Computed values

crystal & symmetry & case & method & remark & result \\
\hline
PdRuFe4 & Cmme & 2 + 2 superlattice & PBE & doubtful & formation energy 0.11 eV/atom \\
Co$_{2}$Ir$_{2}$NiCu$_{3}$ & P2 & 1/1 superlattice & PBE & - & mass per unit volume 12.60 g/cm^3; average nearest-neighbour interatomic distance 2.554 angstrom; lattice parameter a 4.520 angstrom; length of lattice vector b 5.150 angstrom; cell length c 4.549 angstrom; lattice parameter β (conventional cell) 110.7 degrees \\
MnFeCo2 & Immm & - & r2SCAN & doubtful: it includes the strain energy of another functional's geometry & formation energy -0.07 eV/atom \\
GaTe & - & freestanding sheet, bilayer, 180° twist, Te on top of Ga & PBE+D3(BJ) & - & adhesion energy between the two layers 0.304 J/m² \\
InAlAsP & Pmm2 & - & GW (G0W0 from PBE) & - & calculated band gap E$_{g}$ 1.51 eV \\
YInOSe & Pmm2 & - & PBE & - & mass per unit volume 4.336 g/cm^3; average nearest-neighbour interatomic distance 2.479 angstrom; lattice parameter a 3.811 angstrom; length of lattice vector b 4.636 angstrom; cell length c 6.475 angstrom; mean bond length at the In site for 4-fold coordination 2.907 angstrom \\
SnZnTe$_{2}$ & - & freestanding sheet, 180°-twisted bilayer with Te in the hollow position & PBEsol+D3(BJ) & doubtful & conduction band minimum below the vacuum level 5.36 eV \\
Cd₄TeSSe₂ & Cm & 1 + 1 superlattice & PBE & - & mean bond length at the S site for 6-fold coordination 2.854 angstrom; mean bond length at the Te site for 6-fold coordination 3.019 angstrom \\